First-principles data

One N2 molecule in SiOₓ (amorphous, x = 1.5, cell formula Si44O66) was studied in r2SCAN+rVV10 (remark: not checked against measurements; the glass is a bond-switching model; in some cells the top is approximate, as no saddle converged, or a lower site may be missing), where its migration barrier from the lowest-energy site to the highest saddle point on the most favorable path through the glass, median across 5 simulation cells equals 1.24 eV and its activation energy for diffusion with ZPE correction (peak of the most favourable route through the glass, measured from the lowest-energy site, median across 5 cells) equals 1.27 eV.

One Kr atom in amorphous GeSe2 (at one cell's bottleneck, centred 2.23 Å from the nearest atom of the undisturbed glass, closest contact Kr to Se 3.14 Å) was studied in PBE0-D3(BJ) on r2SCAN+rVV10 geometries (remark: not checked against measurements; a learned potential made the glass; counted from a lower form of the glass), where its activation energy for diffusion, from the most stable site to the top of the easiest path through the glass equals 1.29 eV.

One H2O molecule in La2Si2O7 in non-crystalline form (at one cell's bottleneck, in a ring of 2 La, 3 Si and 5 O atoms, centred 1.29 Å from the nearest atom of the undisturbed glass, closest contact H to O 1.82 Å) was studied in r2SCAN on r2SCAN+rVV10 geometries (remark: not checked against measurements; a learned potential made the glass; bonds of the glass change; for the intact gas, which may also react with the glass; a lower path may be missing; counted from a lower form of the glass), where its activation energy for diffusion, from the most stable site to the top of the easiest path through the glass equals 2.14 eV.